Calculated properties

| Formula | Symmetry | Case | Method | Remark | Result |
|---|---|---|---|---|---|
| otherwise clean GaAs(111)A-2×2 | - | reaction AsH2C(CH3)3(g) + Cl* → AsHC(CH3)3* + HCl(g) (exchange with a surface group; the molecule's H atom bonds to the surface group's Cl atom, and the rest of the molecule stays on the surface) at a surface Ga atom, a neighbouring As bears H, 1.66 nm² cell | RPBE//r2SCAN+rVV10 | not checked against measurements; the barrier may be largely the molecule's release from another site | energy barrier measured from the adsorbed state 1.36 eV; apparent barrier referenced to separated reactants 1.29 eV; reverse barrier from the adsorbed products -0.02 eV; ΔE‡_overall, largest rise from any state to a subsequent one, desorption step included 1.38 eV |
| amorphous In-Ga-Zn-O (In:Ga:Zn = 1:4:1) | - | O atom (bonded to 2 In and 2 Ga; 3.51 Å from the defect) at interstitial H (charge -1; as a hydroxyl; nearest metals Ga at 2.3 Å, Ga at 2.5 Å, Ga at 2.5 Å, Ga at 2.6 Å and Ga at 2.7 Å) | r²SCAN | such values missed their lab check; a learned potential made the glass; it may ionize in a larger cell; metals trap two of the electrons, and in HSE06 such forms are almost never as stable as charge +1 | ¹⁷O quadrupolar coupling constant C_Q -1.46 MHz; asymmetry parameter η of the electric field gradient tensor 0.14 |
| Si-H bond breaking of SiH$_2$(GeH$_3$)-H, modeling SiGe, by water with the help of H$_3$PO$_4$ in aqueous medium | - | 3 additional explicit water molecules, 1 M etchant, direct pathway without adduct formation | r2SCAN-D4/SMD//B3LYP-D4 | this method missed its lab check | ΔG‡ at 25 °C (maximum rise in G from the reactants or any prior minimum) 119.4 kJ/mol; decadic logarithm of the Eyring–Polanyi rate per bond in s⁻¹ at 25 °C with etchant at 1 mol dm⁻³ -8.1 |
| (101)-oriented alpha-cristobalite SiO$_2$ with 4.9 Q3 Si-OH surface sites per nm² | - | band of the C-C stretch of CH3 bonded to C (mixed with the C-C stretch of CH bonded to two C and Ru; the higher in wavenumber of 2 such; one mode per cell) at the reacting site after the step O-H* + Ru(EtCp)(dmpd) → O-Ru(dmpd)* + EtCpH (dmpd = 2,4-dimethylpentadienyl), simulation cell of 1.6 nm² | rev-vdW-DF2 | such values missed their lab check in r2SCAN+rVV10; the product may have lower forms | harmonic wavenumber 1268 cm^-1 |
| amorphous Ga-Zn oxide (Ga:Zn = 1:5) | - | Ga atom (neighbours O at 1.83, 1.85 and 1.90 Å; H at 1.65 Å; nearest metal Ga at 3.09 Å; 1.65 Å from the defect) at an O vacancy holding one H (charge +1; as H on metal; the missing O was bonded to 1 Ga and 2 Zn; nearest metals Ga at 1.8 Å, Zn at 1.9 Å, Zn at 2.4 Å, Zn at 3.3 Å and Zn at 3.6 Å) | LAK on r2SCAN geometries | such values missed their lab check; a learned potential made the glass | gallium-71 quadrupolar coupling C_Q -7.7 MHz; asymmetry parameter η of the electric field gradient tensor 0.81 |
| breaking of the Ga-N bond in a cluster model of GaN, GaCl$_2$(H$_2$O)-NHGa(OH)$_2$(H$_2$O), by HF with H$_3$O⁺ participation in the aqueous phase | - | explicit solvation by 3 extra waters, 1 molar etchant in preassociated form, bond from metal to entering group formed first | ωB97M-V/SMD//B3LYP-D4 | this method missed its lab check; includes the metal's uptake of water; the metal may hold too few waters; forms with a further bridge, which can be much lower, were left out | G(reactant complex) − G(separated reactants) at 25 °C -43.7 kJ/mol; first transition-state free energy referenced to the reactants at infinite separation (gallium–fluorine bond formation, 25 °C) -31.9 kJ/mol; G(intermediate) − G(separated reactants) at 25 °C (bond intact, new non-aqua ligand on the metal) -47.9 kJ/mol; ΔG of TS2 vs. separated reactants (Ga–N cleavage, 25 °C) 15.7 kJ/mol; G$_{rel}$ of the product complex (25 °C, reference: infinitely separated reactants) -75.0 kJ/mol |
| non-crystalline Ga$_2$O$_3$ | - | one triplet O2 molecule, at one cell's bottleneck, in a ring of 6 Ga and 6 O atoms, centred 1.56 Å from the nearest atom of the undisturbed glass, closest contact O to O 2.32 Å | rev-vdW-DF2 on r2SCAN+rVV10 geometries | not checked against measurements; a learned potential made the glass; bonds of the glass change; the search can miss sites where the gas takes an electron or reacts | permeation energy barrier ΔE$_{perm}$ (top of the easiest pathway through the glass, with the free gas as zero) 3.16 eV; diffusion barrier (highest point on the lowest-barrier path through the glass, relative to the lowest-energy site) 2.23 eV |
| gaseous Mo(C2H4)(CO)4 | - | name: tetracarbonyl(ethylene)molybdenum | binary-encounter-Bethe (BEB) theory on G0W0 levels//ωB97X-D3(BJ) | not checked against measurements | σ$_{ion}$ (total, electron impact, 50 eV) 22.1 Å²; σ$_{ion}$ (total, electron impact, 70 eV) 23.9 Å²; σ$_{ion}$ (total, electron impact, 100 eV) 23.7 Å²; σ$_{ion}$ (total, electron impact, 200 eV) 19.5 Å²; σ$_{ion}$ (total, electron impact, 500 eV) 11.8 Å²; σ$_{ion}$ (total, electron impact, 1000 eV) 7.25 Å² |
| the gas-phase protolysis TiCp(OH)2Cl + H2O → TiCp(OH)3 + HCl | - | - | ωB97X-D3(BJ) | - | Ti-O distance (new bond, first product) 1.81 Å; Mayer bond order of the new Ti-O bond in the first product 1.09; q$_{Hirshfeld}$(Ti) in product 1 0.53 e; d(H–Cl) of the new bond in the second product 1.28 Å; Mayer bond order of the second product's new hydrogen–chlorine bond 0.99 |
| c-boron phosphide | - | Er atom occupying a B lattice site | r²SCAN | - | number of unpaired electrons outside 4f shells in charge state +1 1; number of unpaired electrons outside 4f shells in charge state 0 0.0 |
| β-Ga$_2$O$_3$ (C2/m) with 8.33% Re occupancy of the Ga sublattice (N_Re = 3.2×10²¹ cm⁻³) | - | neutral charge state, periodic dopant images, 6 O nearest neighbours, cell held at the pristine r2SCAN lattice | r²SCAN | the same calculation in HSE06 missed its lab check; dopant states pin the Fermi level, so the carrier count is an estimate | SOC-induced change in the optical effective mass (undoped host, rigid-band approximation, same electron concentration) 0.0 % |
| inward diffusion of F at the Mo/Si-terminated tetragonal MoSi$_2$(110) surface | - | the most weakly bound atom of an adsorbed layer of 5.6 F atoms/nm² (3 per cell), with the others left on the surface, from its most stable site on the surface to that 2.15 to 4.3 Å deep | r2SCAN+rVV10 + harmonic transition-state theory on rescaled rev-vdW-DF2 geometries and vibrations | not checked against measurements; a lower route may have been missed; rough, as the saddle is mainly a motion of other atoms; the saddle leads to a state with a displaced host atom | log10 of the rate coefficient in 1/s at 200 °C -45.4; log10 of the rate coefficient in 1/s at 300 °C -35.4; log10 of the rate coefficient in 1/s at 400 °C -28.3 |
| B3-type Al$_{0.67}$Sc$_{0.33}$N with cation-site occupancies of 8.33% Zn and 8.33% Hf | - | cell and ions relaxed to zero stress, single Al$_{24}$Sc$_{16}$Hf$_4$Zn$_4$N$_{48}$ SQS cell | HSE06 on r2SCAN+rVV10 geometries | not checked against measurements | valence band offset relative to the wurtzite phase (anion-aligned) 0.10 eV; CBO with respect to the wurtzite phase (anion-aligned, positive if higher than in wurtzite) -0.34 eV |
| Si(111), with one H on each top Si atom, then modified (added HCl: 5.2 per nm²) | - | recoil ejection of H from the surface, kick along the outward normal to the H atom, which has 1 H-Si bond to the surface and lies 2.27 Å below the highest atom, 1.15 nm² cell at 0 K | r²SCAN | - | H–Si bond length to the surface before the recoil 1.48 Å; atoms-in-molecules (AIM) charge on the kicked H before the impulse -0.60 e |
| non-crystalline GeSe$_2$ | - | reaction Ge-Se + HCl → Ge-Cl + H-Se of one molecule with one Ge-Se bond, reacted configuration for one typical 2.38 Å bond, starting first shell of attacked Ge: 4 Se, of departing Se: 2 Ge, starting angle at Se 80° | r2SCAN+rVV10 | a learned potential made the glass | partial charge of the attacked germanium from Bader analysis 1.20 e; net Bader charge on the departing Se -0.15 e; AIM charge on the chlorine atom from the reactant molecule -0.54 e; net Bader charge on the transferring H -0.03 e |
| V_O with added H near the a-La$_2$O$_3$/a-HfO$_2$ interface | - | 0.5 Å into the a-HfO$_2$ from interface 1 | HISS | one site in one model; a lower structure may be missing; the passivant doesn't stay bonded at the defect; includes a wider rearrangement of the stack; not checked against measurements | hydrogen binding energy (positive when bound, relative to the free atom) for a charge-conserving reaction at q = +2 1.63 eV; energy released on binding a free H atom, with the Fermi level at the valence-band maximum of amorphous La$_2$O$_3$ 5.93 eV; binding energy of H relative to a free H atom (positive if bound), Fermi level at midgap of amorphous La$_2$O$_3$ 3.25 eV |
| bare tetragonal SrTiO3(001), TiO2-ended | - | ordered monolayer of the alcohol C4H10O (R-OH → RO* + H*, R = butyl, H* on a surface anion), molecules packed at 3.3 per nm², 1 to a cell | rev-vdW-DF2 | this kind of calculation missed its lab check | film thickness from the topmost atom of the uncoated substrate to the topmost atom of the monolayer, ignoring hydrogen 3.8 Å |
| Al$_4$Sb$_3$As | P-43m | B atom occupying an As lattice site, atomically ordered alloy | DD-RSH-CAM | not converged with the cell's size; spin-orbit coupling matters here, and is left out; may be too deep | acceptor level (0/-) above E$_v$ 0.24 eV; acceptor level (0/-) below E$_c$ 1.23 eV |
| amorphous In-Ga-Zn-O (In:Ga:Zn = 2:3:1) | - | O atom (bonded to 1 In, 2 Ga and 1 Zn at 1.94 to 2.24 Å), defect-free, melt-quenched sample 5 | LAK on r2SCAN geometries | such values missed their lab check; a learned potential made the glass | ¹⁷O quadrupolar coupling constant C_Q -1.01 MHz |
| HCOOH* → HCO* + OH* on C$_2$H$_5$-precovered Ru(0001) (4.9 C$_2$H$_5$/nm²) | - | A = 1.02 nm² | RPBE//rev-vdW-DF2 | the layer has a lower arrangement that the search missed; the search may have missed a lower arrangement of the layer; any barrier to entering the layer is left out | apparent activation energy relative to the gas-phase reactant 1.04 eV |
| wurtzite aluminum nitride | - | N self-interstitial neighboring a Ge atom occupying an Al lattice site, charge 0, Cs symmetry, local vibrational mode: the only one, an asymmetric N-N-Ge stretch | HSE06 at r2SCAN's lattice | - | harmonic wavenumber 1191 cm^-1 |
| Ruddlesden-Popper Ba4Hf3O10 | - | (001) film at 0% biaxial strain, space group I4/mmm | r2SCAN+rVV10 | not checked against measurements | O weight at the valence band maximum (VBM) 0.99; fraction of Hf character at the bottom of the conduction band 0.88; fraction of Ba character at the bottom of the conduction band 0.08 |
| 4H-SiC | P63mc | B on Si's site next to Cl on C's site, 4H polytype, charge 0, on the C site with 4 Si at 1.88 to 1.90 Å and the Si site with 4 C at 1.88 to 1.89 Å | r²SCAN | - | mean Bader charge per atom for 3 C atoms lying 2.1 Å from the defect center -2.61 e; mean Bader charge per atom for 2 Si atoms lying 2.8 Å from the defect center 2.73 e; mean Bader charge per atom for 5 Si atoms lying 3.1 Å from the defect center 2.72 e; Bader atomic charge at a single Si site (distance to defect centre: 3.2 Å) 1.94 e; mean Bader charge per atom for 2 C atoms lying 3.3 Å from the defect center -2.74 e; mean Bader charge per atom for 3 Si atoms lying 3.7 Å from the defect center 2.73 e |
| MgO | Fm-3m | B on Mg's site next to B on Mg's site, charge +2, Ci symmetry, local vibrational mode: the 8th highest of 8, shared by the defect's B and B | r²SCAN | its lab check passed, but had no case like this | harmonic wavenumber 757 cm^-1; harmonic frequency with both ¹¹B atoms of the defect replaced by ¹⁰B 779 cm^-1 |
| a-In-Al-Zn-O (In:Al:Zn = 3:1:2) containing an H_i defect | - | averaged over sites | HSE | a learned potential made the glass; not checked against measurements; leaves out levels buried in the valence band, so may be too shallow; some of its traps are shallow in r2SCAN, and may ionise in a larger cell | occupied single-particle defect level vs. conduction band minimum, q = -1, hydroxyl adjacent to two trapped electrons -0.72 eV |
| the gas-phase addition OsO4 + HF → OsO3(OH)F | - | - | transition-state theory with Eckart tunneling on ωB97M-V//ωB97X-D3(BJ) | not checked against measurements; may be far slower at low pressure | log10 of the per-collision reaction probability at 100 °C in the high-pressure limit -15.4; log10 of the per-collision reaction probability at 200 °C in the high-pressure limit -12.9; log10 of the per-collision reaction probability at 300 °C in the high-pressure limit -11.3; log10 of the per-collision reaction probability at 400 °C in the high-pressure limit -10.1 |
| amorphous In-Ga-Zn oxide (In:Ga:Zn = 5:1:6) | - | defect-free, quenched sample 7 | LAK ΔSCF on r2SCAN geometries | such values missed their lab check; a learned potential made the glass | shift of the mean ΔBE (O 1s − In 3d) from its value in crystalline In$_2$O$_3$ -0.10 eV; Δ(ΔBE) vs. crystalline β-Ga$_2$O$_3$ (mean O 1s BE minus mean Ga 2p BE) -0.40 eV; shift of the mean ΔBE (O 1s − Zn 2p) from its value in crystalline ZnO -0.45 eV |
| Pd in place of one Rh atom 3.3 Å below the Si-terminated MnP-type RhSi(011) surface | - | axes b < a < c | rev-vdW-DF2 | this method missed its lab check on pure metals | E$_f$(Pd_Rh) with respect to solid Pd and Rh 0.37 eV |
| rutile TiO2 with 1 Zn for Ti and 2 Ta for Ti in 16 formula units | - | lowest arrangement found, stress-free, space group Cm, the ideal rutile cell's axes a ≤ b | PBEsol on r2SCAN+rVV10 geometries | this method missed its lab check; the rutile cell can't hold a distortion that may lower it | ion-clamped dielectric constant in the a direction 6.92; ε$_∞$ along b 6.92; electronic (ion-clamped) permittivity along c 8.10 |
| InGaAs$_2$ | - | lattice In atom given an initial recoil energy, ZB with CuAu ordering, 4 As nearest neighbours, 144-atom cell, 0 K, PKA direction ~3° off [100], 56° off the nearest-neighbour bond, straight-line miss distance 1.9 Å at the As atom 4.5 Å ahead, single run at 18.8 eV | r2SCAN molecular dynamics | - | minimum Ga–In distance reached in the cell 2.93 Å; minimum In–In distance reached in the cell 2.15 Å |
| reaction SiH3N(CH3)2* → N(CH3)2* + SiH3* on Si-terminated IrSi(011) (axes b < a < c) precovered with 3.8 N(CH3)2 per nm² | - | A = 1.57 nm² | harmonic transition-state theory on r2SCAN+rVV10//rev-vdW-DF2 | the same calculation in rev-vdW-DF2 missed its lab check on clean surfaces' barriers; the layer rearranges into a higher form than its reference, and a lower one may exist; any barrier to entering the layer is left out; only an estimate, as no saddle converged; may be too fast, as any rise to the separated fragments isn't counted | log₁₀ of the reaction probability per gas-surface collision at 300 °C, without blocking by the layer -0.8 |
| hexagonal La2O3 | P-3m1 | F on O's site next to Y on La's site, in its lowest form at each charge | DD-r2SCAN | not checked against measurements | relaxation volume ΔV$_{rel}$ of the +1 charge state, Fermi energy at the valence band edge -4.3 Å3; trace of the relaxation volume tensor for q = +1, E$_F$ at the CBM -3.9 Å3; linear strain dependence of the formation energy under in-plane biaxial tension on (001), defect charge +1, Fermi level pinned at the valence band edge 45 meV/%; dE_f/dε for uniaxial stress ∥ [100] (ε > 0 in tension, q = +1, E$_F$ = E$_{VBM}$, min. over orientations) 4 meV/%; strain coefficient of the formation energy (tension positive) for uniaxial loading along [100] with free lateral relaxation, most positive over orientations, charge +1, Fermi level at E$_V$ 17 meV/% |